DFT results

| compound | case | method | ionization potential [eV] |
|---|---|---|---|
| molybdenum diselenide | 2D sheet | PBE+D2 | 5.31 |
| InSe | sheet, two layers, turned 180°, Se over In | PBE+D3(BJ) | 5.66 |